DFT results

PbMg5Se6 (space group C2/m) by r2SCAN+rVV10 -> ΔH_f -1.30 eV per atom